Computed values

| Formula | Case | Functional | Remark | ¹⁷O C_Q [MHz] |
|---|---|---|---|---|
| amorphous InGaZnO4 with a low mass density of 4.75 g cm⁻³ | O atom (bonded to 1 In and 2 Ga; 3.30 Å from the defect) at interstitial H (charge -1; as a hydroxyl; nearest metals Ga at 2.5 Å, Zn at 2.5 Å, Ga at 2.9 Å, Zn at 2.9 Å and Zn at 3.2 Å) | LAK on r2SCAN geometries | such values missed their lab check; a learned potential made the glass; metals trap two of the electrons, and in HSE06 such forms are almost never as stable as charge +1; includes a lasting rearrangement of the glass | 5.85 |